{"formula": "Heusler Cu2HfAl", "sg": "Fm-3m", "case": "averaged over orientations, single crystal with fully diffuse surfaces", "xc": "r2SCAN+SOC + a Boltzmann size-effect model", "remark": "not checked against measurements; its bulk resistivity comes from a calculation that missed its lab check", "295 K resistivity of a square nanowire, 5 nm × 5 nm cross-section [μΩ cm]": 36.7, "295 K resistivity of a square nanowire, 10 nm × 10 nm cross-section [μΩ cm]": 24.5, "295 K resistivity of a square nanowire, 20 nm × 20 nm cross-section [μΩ cm]": 18.5, "295 K resistivity of a square nanowire, 50 nm × 50 nm cross-section [μΩ cm]": 15.1}
{"formula": "O vacancy near the amorphous HfO2/amorphous InGaZnO4 interface", "case": "1.0 Å into the amorphous InGaZnO4 from interface 1", "xc": "hybrid DFT (HSE06)", "remark": "one site in one model; a metastable level; the glass itself may hold the carrier; this method missed its lab check", "thermodynamic transition level ε(+1/0) relative to the valence band maximum of amorphous InGaZnO4 [eV]": 2.56}
{"formula": "methylated amorphous SiO2 (a model of SiOCH), with 2.8 Si-CH3 and 1.4 OH per nm²", "case": "reaction O-H* + GeH4 → O-GeH3* + H2, 1.45 nm² cell", "xc": "HSE06-D3(BJ)//r2SCAN+rVV10", "remark": "r2SCAN+rVV10 missed its lab check on barriers; one patch of a glass that a learned potential made; the slab may have a lower form", "surface reaction barrier starting from the adsorbed state [eV]": 2.13, "ΔE‡ relative to the separated reactants [eV]": 1.73}
{"formula": "OsAl", "sg": "Pm-3m", "case": "Os on Al's site", "xc": "PBEsol + defect scattering theory", "remark": "not checked against measurements; spin-orbit coupling would change it; it's magnetic in only some functionals", "specific residual resistivity (dilute limit) [μΩ cm per at.%]": 6.42}
{"formula": "indium gallium zinc oxide (ZnInGaO4)", "sg": "R3m, no. 160", "case": "Ar_i center", "xc": "DD-RSH-CAM", "remark": "the carriers may be the host's own; a lower state may be missing; this method missed its lab check", "most positive stable charge state [e]": 2, "q_min (lowest stable charge state) [e]": 0.00}
{"formula": "W substituting for Mo at the (112)[1-10] symmetric tilt grain boundary in C11b MoSi2", "case": "1.22 solute atoms per nm²", "xc": "DFT (r2SCAN)", "remark": "not checked against measurements; the solute's site lies off the boundary plane", "segregation energy at the most favorable site relative to the corresponding bulk MoSi2 site, negative if segregating [eV]": -0.02}
{"formula": "atomic F adsorbed on fluorinated α-Al2O3(1-102), with 8.2 terminal F and 8.2 bridging F per nm²", "case": "coverage 0.82 per nm²", "xc": "r2SCAN+rVV10", "remark": "not checked against measurements; the gap nearly closes, so it's sensitive to the cell and method; the clean slab may have lower forms; the surface is metastable, as it has a lower form; a bond of the surface opens", "adsorption energy, negative when adsorption is favourable [eV]": -2.39, "adsorption energy E_ads, with ½ E(F2) as the adsorbate reference [eV]": -1.52}
{"formula": "aqueous [MoO3(H2SiO4)]²⁻", "case": "tetrahedral, singlet, ligand bound by 1 O, protonated at O ×2; ligand, in any protonation state: silicate", "xc": "B3LYP-D4/C-PCM with 12 explicit outer waters", "average Mo–O bond distance to the ligand [Å]": 1.877, "mean Mo=O distance [Å]": 1.741, "number of H-bonds donated to outer-shell waters": 2, "number of hydrogen bonds accepted from outer-sphere water molecules": 7}
{"formula": "decomposition of surface-bound SiI2N(CH3)2 to surface-bound N(CH3)2 and SiI2 on silicon-terminated C54-TiSi2(111)", "xc": "harmonic transition-state theory on rev-vdW-DF2", "remark": "this method missed its lab check on barriers", "log10(kf/s⁻¹) at 200 °C": 7.7, "log10(kf/s⁻¹) at 300 °C": 8.7, "log10(kf/s⁻¹) at 400 °C": 9.5, "base-10 logarithm of the per-site reverse rate constant in s⁻¹ at 300 °C and unit coverages": 10.0}
{"formula": "molybdenum phosphide (MoP)", "sg": "P-6m2, no. 187", "case": "WC-type structure, in tension along [2-1-10], other stresses relaxed", "xc": "DFT (r2SCAN)", "ε_trans along [0001] at ε_axial = +15% [%]": -3.6, "ε_trans along [0001] at ε_axial = +17.5% [%]": -4.5, "ε_trans along [0001] at ε_axial = +20% [%]": -5.3, "ε_trans along [0001] at ε_axial = +22.5% [%]": -6.1, "ε_trans along [0001] at ε_axial = +25% [%]": -6.2}
{"formula": "CHNC* dissociation into CH* and CN* on the Co/Si-terminated CoSi(100) surface", "xc": "rev-vdW-DF2", "remark": "this method missed its lab check", "activation energy (Ea) relative to the adsorbed reactant state [eV]": 0.98}
{"formula": "amorphous TiO2 with 4.1 OH/nm²", "case": "reaction O-H* + Ru(EtCp)(dmpd) → O-Ru(EtCp)* + Hdmpd (Ru(EtCp)(dmpd) = (2,4-dimethylpentadienyl)(ethylcyclopentadienyl)ruthenium), 1.46 nm² cell", "xc": "r2SCAN+rVV10", "remark": "one patch of a glass that a learned potential made", "product-state length of the newly formed Ru–O bond [Å]": 1.98}
{"formula": "gaseous SiHFI2", "case": "name: fluorodiiodosilane", "xc": "ωB97M-V//ωB97X-D3(BJ)", "remark": "not checked against measurements", "EA (adiabatic) [eV]": 1.14, "vertical electron detachment energy of the anion [eV]": 2.59}
{"formula": "PZT 50/50 (Pb2ZrTiO6)", "sg": "R3m, no. 160", "case": "Cu_Zr center", "xc": "hybrid DFT (HSE06)", "remark": "this charge state isn't settled", "shortest Cu–O separation, defect charge +3 [Å]": 1.92, "Cu displacement from the ideal lattice site, charge state +3 [Å]": 0.50, "shortest Cu–O separation, defect charge -2 [Å]": 1.95, "Cu displacement from the ideal lattice site, charge state -2 [Å]": 0.21, "shortest Cu–O separation, defect charge -3 [Å]": 1.82, "Cu displacement from the ideal lattice site, charge state -3 [Å]": 1.09}
{"formula": "monoclinic HfO2", "sg": "P21/c", "case": "vacancy of Hf, charge -1, spin 1/2, about C1 symmetry, nucleus: Hf with 7 O at 2.02 to 2.26 Å, 3.1 Å from the atom with the most spin", "xc": "hybrid DFT (HSE06)", "remark": "the state is in doubt", "spin density integrated over the atom's Voronoi cell [electrons]": 0.001, "d contribution to the site's PAW-sphere spin magnetisation [electrons]": 0.001}
{"formula": "(11-20) 4H-SiC with a nitrided SiO2 dielectric", "case": "O atom (bonded to 2 Si at 1.62 to 1.63 Å with an angle of 130°; 0.6 Å into the amorphous SiO2 from the interface) in a stack", "xc": "HSE06 ΔSCF", "remark": "atoms' shifts narrowly missed their lab check; one small model of the interface", "O 1s BE shift (reference: mean peak position inside the amorphous SiO2 film) [eV]": -0.55}
{"formula": "hcp lead", "case": "(0001) top surface, current in that plane and perpendicular to [11-20], single crystal with fully diffuse surfaces", "xc": "r2SCAN + a Boltzmann size-effect model", "remark": "the phonons aren't converged; the lattice has imaginary phonons at 295 K in one or more functionals", "295 K resistivity of a 5 nm-thick film [μΩ cm]": 35.9, "295 K resistivity of a 10 nm-thick film [μΩ cm]": 31.6, "295 K resistivity of a 20 nm-thick film [μΩ cm]": 29.5}
{"formula": "the gas-phase dissociative ionization e⁻ + SiF3(OSiMe3) → SiF3⁺ + OSiMe3 + 2 e⁻", "xc": "PBE0-D3(BJ)//ωB97X-D3(BJ)", "remark": "not checked against measurements", "thermochemical onset at 0 K [eV]": 15.25}
{"formula": "gaseous [In(OH)]2", "xc": "PBE0-D3(BJ)", "dipole moment of the molecule, μ [D]": 0.00, "highest occupied molecular orbital (HOMO) energy [eV]": -5.72, "calculated E_gap (HOMO-LUMO) [eV]": 4.81, "E_ZPE [kJ mol⁻¹]": 68.4, "molar entropy under standard conditions of pressure, 298 K [J/(mol K)]": 348, "wavenumber of the strongest IR-active mode in the harmonic approximation [1/cm]": 376}
{"formula": "an isolated pair of neutral Mn and Co atoms", "case": "lowest electronic state found, spin-unrestricted", "xc": "scalar-relativistic MP2", "remark": "less sure, as one determinant describes the pair poorly; unlike r2SCAN's", "excess of α over β electrons at an interatomic distance of 1.4 Å": 0.00, "excess of α over β electrons at an interatomic distance of 1.5 Å": 2, "excess of α over β electrons at an interatomic distance of 1.6 Å": 2, "excess of α over β electrons at an interatomic distance of 1.8 Å": 4}
{"formula": "elementary step CCHCHC* + O* → CCHCC* + OH* on Co(0001)", "xc": "rev-vdW-DF2", "remark": "not checked against measurements", "ΔEr (each adsorbed species calculated separately) [eV]": 0.69}
{"formula": "gas-phase reaction WO2(NEtMe)2 → WO2(NEtMe) + NEtMe", "xc": "ωB97M(2)//PBE0-D3(BJ)", "remark": "not checked against measurements", "bond dissociation enthalpy at 298 K [kJ mol⁻¹]": 372.8}
{"formula": "BH* dissociation to B* and H* on the Mo(321) surface", "xc": "harmonic transition-state theory on RPBE//rev-vdW-DF2", "log10(kf/s⁻¹) at 200 °C": 9.5, "log10(kf/s⁻¹) at 300 °C": 10.1, "log10(kf/s⁻¹) at 400 °C": 10.6, "base-10 logarithm of the per-site reverse rate constant in s⁻¹ at 300 °C and unit coverages": 9.4}
{"formula": "indium-doped Hf0.5Zr0.5O2 in the polar Pca2_1 phase, In on 18.8% of cation sites with compensating V_O on 4.69% of O sites", "case": "stress-free, one quasi-random Hf13Zr13In6O61 cell, lowest unconstrained path found for polarization reversal in 32 formula units", "xc": "DFT (r2SCAN)", "remark": "not checked against measurements; the polar phase is strongly distorted; a more distorted form of the stress-free polar phase is lower; its saddle is one of uniform reversal", "transition-state energy for polarization switching, relative to the initial polar state [meV per formula unit]": 35.2}